| Compound | Symmetry | Case | Theory | Result |
|---|---|---|---|---|
| CaLaPd2As2 | P-3m1 | +2.4% uniaxial strain along [11-20] | OFR2 | density of states within about 0.2 eV of the Fermi energy 0.313 states/eV per atom |
| orthorhombic EuGe6Pt2Sr | Amm2 | - | HSE06 | density of states within about 0.2 eV of the Fermi energy 0.276 states/eV per atom; DOS spin polarization near EF -1.13 %; largest atomic spin magnetic moment 6.960 μB |
| monoclinic Al2Cu | C2/c | - | HSE12 | density of states within about 0.2 eV of the Fermi energy 0.265 states/eV per atom |
| rhombohedral Cd3Se2SnTe2 | R3m | - | N12 | density of states within about 0.2 eV of the Fermi energy 0.167 states/eV per atom |
| tetragonal Cl2Fe2OS2Sr2 | I4/mmm | uniaxially strained by +2% along [001], zero transverse strain | v2-sregTM | density of states within about 0.2 eV of the Fermi energy 0.431 states/eV per atom; DOS spin polarization near EF -57.39 %; largest atomic spin magnetic moment 3.513 μB |
| trigonal Bi2CeCu3 | P-3m1 | - | PBEsol | density of states within about 0.2 eV of the Fermi energy 1.367 states/eV per atom; DOS spin polarization near EF 89.02 %; largest atomic spin magnetic moment 0.862 μB |
| rhombohedral CrMo2O6V | R3 | pressurized to 8 GPa | r2SCAN+rVV10 | density of states within about 0.2 eV of the Fermi energy 0.416 states/eV per atom |
| tetragonal Bi2GaIn | I-42d | - | PBEsol | density of states within about 0.2 eV of the Fermi energy 0.086 states/eV per atom; polycrystalline shear modulus in the Voigt-Reuss-Hill approximation 17.02 GPa; Young's modulus (Voigt–Reuss–Hill average) 44.54 GPa; elastic stiffness coefficient c11 53.97 GPa; elastic stiffness coefficient c12 31.26 GPa; elastic stiffness coefficient c13 31.19 GPa |